Formula & Space group & Functional & Result \\
\hline
NaCe3Se4 & Pm-3m, cubic & r2SCAN+rVV10 & magnetization M 0.00 Bohr magnetons per atom \\
La2Y3Ga4 & P21/c, monoclinic & r2SCAN & mean La Bader volume 26.3 Å³; mean Y Bader volume 18.4 Å³; mean Ga Bader volume 33.3 Å³ \\
MgCu5Al7 & Imm2, orthorhombic & r2SCAN & shear elastic modulus 58.4 GPa; Young's modulus 150 GPa; Poisson's ratio ν 0.28; volumetric mass density 4.74 g/cm3; B 113 GPa; universal anisotropy index A^U 0.04 \\
Sc2TeS2 & Immm & r2SCAN+rVV10 shifted to the HSE06 gap & refractive index extrapolated to infinite wavelength 2.87; ion-clamped dielectric constant 8.26; refractive index n (λ = 589 nm) 3.66; long-wavelength birefringence 0.398; birefringence at a wavelength of 589 nm 0.867; E_onset (direct absorption, α = 1/μm) 2.12 eV \\